Calculated properties

Task: estimate the r2SCAN+U result for Mn4O5(OH)3 in Pm, #6.
Answer: theoretical E_g (direct) 1.34 eV

Q: What does HSEsol give for RbCu4Br5 in F-43m, #216?
A: The theoretical E_g (direct) is 1.96 eV, the mass density is 4.60 g/cm³ and the energy relative to competing phases is 124 meV/atom.

When PtO2 (P-3m1) is measured, the density is 10.2 g/cm³.
Q: What does HSE06+D3 give for PtO2 in I41/amd?
A: The theoretical E_g (direct) is 0.84 eV, the mass density is 10.58 g/cm³ and the energy relative to competing phases is 339 meV/atom.

Q: What does DFT-HSE06 give for BiTe2O5Br in P4/mmm, #123?
A: The theoretical E_g (direct) is 1.90 eV.